DFT results

formula, symmetry, theory, remark, energy of mixing from TaSi2 and TaGe2 in the P6222 structure [meV/atom]
Ta3Si5Ge, C2, DFT (PBE), doubtful: it includes the strain energy of another functional's geometry, 13.08